- α-F$_{2}$HK, +1.5% uniaxial strain along [100], other dimensions held: MACE-MPA-0 (machine-learned potential) E$_{strain}$ 0.525 meV atom⁻¹, σ (uniaxial, tension positive) 0.768 GPa